Calculated properties

## hexagonal gallium nitride, B_Ga-F_N associate, in its lowest form at each charge
HSE06 results
remark: its two charges lie on unlike sites or axes; not checked against measurements
(2+/0) charge transition level above the VBM: 2.73 eV
pressure derivative of the (+2/0) level position above the valence-band maximum: -10 meV/GPa
shift per unit pressure of the (+2/0) trap depth measured from the conduction band edge, E_C − E_T: 48 meV/GPa

## anatase TiO2 (I41/amd), Fe on Ti's site, charge -1, spin 5/2, about D2d symmetry, nucleus: Ti with 6 O at 1.87 to 1.99 Å, 3.75 Å from the atom with the most spin, mean of 4 alike
DD-PBE0 on HSE06 geometries results
remark: hardly checked against measurements for such a metal
isotropic hyperfine parameter a for ⁴⁷Ti: -0.63 MHz
axial component of the ⁴⁷Ti hyperfine tensor, (A∥ − a_iso)/2: -0.20 MHz

## reaction Hdmpd* → dmpd* + H* on Ru(10-11), Hdmpd: 2,4-dimethyl-1,3-pentadiene, dmpd: 2,4-dimethylpentadienyl
rev-vdW-DF2 results
TS C···H distance (bond cleavage): 1.40 Å
abs(ν_imag) at the TS, rigid slab: 499 1/cm
total net Bader charge of the adsorbed species in the TS geometry: -0.38 e
change in forward activation energy on including zero-point energy: -0.11 eV

## SiH4 adsorbed on bare β-Si3N4(10-10), coverage 0.76 per nm², intact
ωB97M-V//r2SCAN+rVV10 results
remark: not checked against measurements; at best metastable, as a reacted form is lower in r2SCAN+rVV10
energy of adsorption, negative when adsorption is favorable: -0.64 eV

## wurtzite AlN with 25% Nd on the cation sublattice, stress-free, one quasi-random Al36Nd12N48 cell, single domain
PBEsol results
remark: the same calculation in r2SCAN+rVV10 missed its lab check
d33: 10.1 pm/V
d31: -5.0 pm/V
d15: -8.3 pm/V
effective thin-film piezoelectric constant d33,f, clamped in plane, along c: 6.05 pm/V

## 3C-silicon carbide, Ru_Si, in the growth that favours it most, with chemical potentials relative to the elements of -0.73 eV for Ru and -0.59 eV for Si
r2SCAN with HSE06 band edges results
remark: not checked against measurements
formation energy in the +2 charge state with the Fermi level at the valence band maximum: 2.74 eV
formation energy in the +1 charge state with the Fermi level at the valence band maximum: 3.10 eV
formation energy in the 0 charge state with the Fermi level at the valence band maximum: 4.13 eV
formation energy in the -1 charge state with the Fermi level at the valence band maximum: 6.91 eV
formation energy for E_F in the middle of the band gap: 4.13 eV

## GaEt3 adsorbed on amorphous SiO2 with 4.1 OH per nm², coverage 0.69 per nm², intact
r2SCAN+rVV10 results
remark: this method missed its lab check; one small patch, and a learned potential made the glass; the surface is metastable, as it has a lower form
energy of adsorption, negative when adsorption is favorable: -0.94 eV

## ferroelectric orthorhombic hafnia, V_O, charge +1, spin 1/2, on the O site with 3 Hf at a mean 2.10 Å, about C1 symmetry, nucleus: O with 4 Hf at 2.12 to 2.29 Å, 2.12 Å from the atom with the most spin
HSE06 results
remark: the electron may be partly the host's own
oxygen-17 hyperfine interaction tensor eigenvalue closest to zero: -10.1 MHz
¹⁷O A-tensor eigenvalue of intermediate magnitude: -10.2 MHz
¹⁷O principal hyperfine coupling constant (largest in magnitude): -16.0 MHz
core-polarization contribution to the ¹⁷O isotropic hyperfine coupling constant: 1.35 MHz

## amorphous 1:1:4 indium-gallium-zinc oxide, O vacancy holding two H (charge +1; as two H on metals; the missing O was bonded to 2 In and 2 Zn; nearest metals Zn at 2.0 Å, In at 2.0 Å, Zn at 2.2 Å, In at 2.9 Å and Ga at 3.0 Å)
HSE06 results
remark: not checked against measurements; a learned potential made the glass; the structure isn't a minimum in HSE06
ΔE vs. the mean of the q+1 and q−1 charge states (state q never stable if ΔE > 0): 2.20 eV

## clean CoSi2(111) surface with Si–Co–Si trilayer termination, N atom (bonded to 2 C and Si, and to Si of the surface; one of 2 alike) of intact adsorbed SiH(NMe2)3, coverage 0.91 per nm²
r2SCAN on r2SCAN+rVV10 geometries results
remark: at best metastable, as a reacted form is lower; the hole is probably overscreened in this small cell
N Bader charge (core-hole state, incl. hole charge): -1.38 e
adsorbate's uptake of Bader electrons in response to core ionisation (overstates the charge transfer): 0.41

## pristine TiN(100), Ru atom (in C5H5Ru; bonded to 5 C, and to N of the surface) of the adsorbed product of the step RuCp2 → Ru(C5H5)* + C5H5*, coverage 0.86 per nm²
r2SCAN on r2SCAN+rVV10 geometries results
remark: the product may have lower forms
net Bader charge of the ruthenium atom in the ground state: -0.08 e
Ru Bader charge (core-hole state, incl. hole charge): -0.32 e
adsorbate's uptake of Bader electrons in response to core ionisation (overstates the charge transfer): 1.13

## the gas-phase reaction Se(iPr)2 → SeH(iPr) + propene
ωB97M-V//PBE0-D3(BJ) results
remark: not checked against measurements
enthalpy of activation at 298 K (one step): 255.3 kJ/mol
single-step Gibbs free energy barrier at 298 K and 1 bar: 248 kJ/mol
single-step Gibbs free energy barrier at 500 K and 1 bar: 244 kJ/mol
single-step Gibbs free energy barrier at 700 K and 1 bar: 240 kJ/mol